We ran DD-PBE0 on r²SCAN geometries on an Rh atom inserted into amorphous Na2Si2O5 (charge +1, Fermi level at mid-gap, mean over cells' lowest sites) (remark: not checked against measurements; a learned potential made the glass) and found that its solution energy relative to a free Rh atom is -2.93 eV.
When interstitial iridium in WSi2 in I4/mmm is calculated with r2SCAN (remark: not checked against measurements; may not be converged with the cell's size), the dissolution energy of Ir, referenced to bulk Ir is 4.49 eV.
We ran RPBE on r²SCAN geometries on lithium replacing titanium in RuTi in Pm-3m (rich limits set by the pure elements or spontaneous vacancies, ignoring other compounds) (remark: not checked against measurements; may not be converged with the cell's size) and found that its defect formation energy of dissolved Li, Ru-rich chemical potentials, bulk Li reference is -0.07 eV and its defect formation energy of dissolved Li, Ti-rich chemical potentials, bulk Li reference is 1.41 eV.
We ran PBEsol on r²SCAN geometries on an extra rhodium atom in phosphosilicate glass with a 1:8 P-to-Si ratio (charge +1, Fermi level at mid-gap, mean over cells' lowest sites) (remark: not checked against measurements; the glass is a bond-switching model) and found that its heat of solution relative to bulk Rh is 4.33 eV and its solution energy relative to a free Rh atom is -2.34 eV.
We ran r2SCAN on Cl bound to the Al vacancy in V2AlC in P63/mmc (Cl next to 3 V, including the vacancy's formation, Cl taken from HCl with release of H2, removed Al referred to the pure element) (remark: not checked against measurements) and found that its E_sol (no ZPE) is 3.48 eV and its E_sol (with ZPE) is 3.48 eV.
We ran RPBE on r²SCAN geometries on Ni on Al's site in Ta2AlC in P63/mmc (remark: not checked against measurements) and found that its heat of solution of nickel (references: bulk Ni and bulk Al) is 0.70 eV.
We ran PBEsol on r²SCAN geometries on Be on Al's site in OsAl in Pm-3m (rich limits set by the pure elements or spontaneous vacancies, ignoring other compounds) (remark: not checked against measurements) and found that its defect formation energy of dissolved Be, Os-rich chemical potentials, bulk Be reference is 0.38 eV and its defect formation energy of dissolved Be, Al-rich chemical potentials, bulk Be reference is 1.09 eV.
When an Rh atom inserted into amorphous Al2SiO5 (charge +1, Fermi level at mid-gap, mean over cells' lowest sites) is calculated with r2SCAN (remark: not checked against measurements; a learned potential made the glass), the heat of solution relative to bulk Rh is 2.78 eV and the solution energy relative to a free Rh atom is -2.63 eV.
When Br trapped at a vacancy of Al in TiAl3 in I4/mmm (the lowest of the inequivalent Al sites, Br next to 4 Ti and 8 Al, including the vacancy's formation, Br taken from HBr with release of H2, removed Al referred to the pure element) is calculated with r²SCAN+rVV10 on rescaled r²SCAN geometries (remark: not checked against measurements), the E_sol (no ZPE) is 2.31 eV and the dissolution energy with r2SCAN zero-point correction is 2.31 eV.
We ran HSE06 on r²SCAN geometries on an interstitial Y in p-OSG (SiCOH), CH3/Si = 2/3 (charge 0, mean over cells' lowest sites) (remark: not checked against measurements; the glass is a bond-switching model) and found that its solution energy relative to a free Y atom is -3.20 eV.
We ran optB86b-vdW on r²SCAN geometries on Be on Nb's site in NbC in Fm-3m (rich limits set by the pure elements or spontaneous vacancies, ignoring other compounds) (remark: not checked against measurements) and found that its defect formation energy of dissolved Be, Nb-rich chemical potentials, bulk Be reference is 2.03 eV and its defect formation energy of dissolved Be, C-rich chemical potentials, bulk Be reference is 1.91 eV.
We ran PBEsol on r²SCAN geometries on antimony replacing titanium in Ti5Si3 in P63/mcm (the lowest of the inequivalent sites, rich limits set by the pure elements or spontaneous vacancies, ignoring other compounds) (remark: not checked against measurements) and found that its defect formation energy of dissolved Sb, Ti-rich chemical potentials, bulk Sb reference is 2.52 eV and its defect formation energy of dissolved Sb, Si-rich chemical potentials, bulk Sb reference is 1.18 eV.